First-principles data

## reaction TiCpCl3* → TiCpCl2* + Cl* on Al-terminated γ-TiAl(110) precovered with 17.5 Al per nm², periodic surface cell of 1.37 square nanometres
harmonic transition-state theory on rev-vdW-DF2 results
remark: this method missed its lab check on clean surfaces' barriers; an adsorbed state may be short-lived; may be too fast, as any rise to the separated fragments isn't counted
base-10 logarithm of the forward reaction rate constant in s⁻¹ at 200 °C: 12.0
base-10 logarithm of the forward reaction rate constant in s⁻¹ at 300 °C: 12.1
base-10 logarithm of the forward reaction rate constant in s⁻¹ at 400 °C: 12.2

## Mo substituting for Al at the Σ5 (310)[001] symmetric tilt grain boundary in θ-CuAl2, 2.2 solute atoms/nm²
r²SCAN results
remark: may include another fault beside the boundary
nearest-neighbor Mo-Al distance (shortest): 2.60 angstrom
nearest-neighbor Mo-Cu distance (shortest): 2.73 angstrom
q_Bader(Mo solute): -1.58 e
grain boundary expansion relative to the clean boundary, measured along the boundary normal: -0.02 angstrom

## O vacancy with added F near the amorphous HfO2/amorphous SiO2 interface (model 2), z = 1.0 Å into amorphous HfO2, with z = 0 at interface 1
r²SCAN results
remark: one site in one model; a lower structure may be missing; not checked against measurements
E_reaction (passivation, F2 reservoir) at EF = E_midgap of amorphous HfO2, negative for exothermic: -5.69 eV
reaction energy of passivation by HF with release of 1/2 H2, Fermi level at midgap of amorphous HfO2 (negative = exothermic): -2.87 eV

## monoclinic Ga2O3, Be–In defect pair (BeGa–InGa), charge 0, spin 1/2, on the Ga site with 4 O at a mean 1.84 Å and the Ga site with 6 O at a mean 2.00 Å, about C1 symmetry, nucleus: Ga with 4 O at 1.83 to 1.87 Å, 3.15 Å from the atom with the most spin
r2SCAN on HSE06 geometries results
remark: the isotropic part lacks core polarization; in a test radical the isotropic part was over 25% off the all-electron value
isotropic hf interaction constant a of ⁶⁹Ga: -14.5 MHz
Ga-69 dipolar hyperfine constant A_dip (A∥ = A_iso + 2A_dip): 0.49 MHz